First-principles data

r²SCAN with HSE06 band edges run on tetragonal Ba₄Zr₃O₁₀ (I4/mmm), La incorporated on the Ba sublattice, 4e (0, 0, 0.3), under optimal growth conditions for forming this defect (remark: further charges may be stable) finished: ΔH_f (E_F = E_VBM + E_g/2) = -1.21 eV
r2SCAN meta-GGA run on tetragonal Sc₂Sb (P4/nmm) finished: magnon stiffness constant D = 492 meV Å², exchange stiffness coefficient = 1.2 pJ/m
r²SCAN with HSE06 band edges run on Ba2Hf3O8 (C2/m), Nb on Hf's site, site 4h at 0 0.26 0.5 finished: (+/0) defect level above the top of the valence band = 4.04 eV, donor ionization energy (+/0) = 1.66 eV, acceptor ionization energy (0/-) = 4.78 eV, (0/-) defect level below the bottom of the conduction band = 0.92 eV, (-/2-) defect level above the top of the valence band = 5.38 eV, (-/2-) defect level below the bottom of the conduction band = 0.33 eV
r2SCAN meta-GGA run on orthorhombic NiRu₄Ir (Amm2), 193Ir Mössbauer effect finished: Mössbauer quadrupole splitting of iridium = 0.22 mm/s, Ir-site V_zz = 1.43 ×10²¹ V/m², EFG asymmetry (Ir) = 0.09
r2SCAN meta-GGA run on triclinic Pt₁₃B₂ (P-1) finished: B-site V_zz = -0.47 ×10²¹ V/m²
r2SCAN meta-GGA run on monoclinic In₆Ga₅ (C2/m) finished: energy above hull (E_hull) = 75 meV/atom
r²SCAN with HSE06 band edges run on orthorhombic silver metagermanate (P2₁2₁2₁), Ga incorporated on the Ge sublattice, at the chemical potentials of the host's decomposition phases (remark: further charges may be stable) finished: E_form at the VBM (q = 0) = 1.07 eV
r²SCAN + SOC run on monoclinic TlCrTiCl₆ (C2/c) finished: m_orb(Cr) for M ∥ b = -0.012 μ_B
r²SCAN with HSE06 band edges run on cubic Mg₆TiO₈ (Fm-3m), Nb incorporated on the Ti sublattice, under the most favorable growth conditions for the defect (remark: further charges may be stable) finished: ΔH_f (E_F = E_VBM + E_g/2) = -0.21 eV
r²SCAN+rVV10 run on orthorhombic Ti₆Ge₅(010)/cubic SrMnO₃(110) interface (remark: this method failed a lab check: work of separation) finished: ideal work of separation = 3.98 J m-2
r2SCAN meta-GGA run on orthorhombic TaPtSi (Pnma) finished: Si-site V_zz = 0.87 ×10²¹ V/m²
r2SCAN meta-GGA run on Ir2CrAl (P4/mmm) finished: Ir-site V_zz = 18.1 ×10²¹ V/m², EFG asymmetry (Ir) = 0.00, Ir quadrupolar coupling constant C_Q (absolute value) = 357 MHz, highest Ir NQR frequency = 179 MHz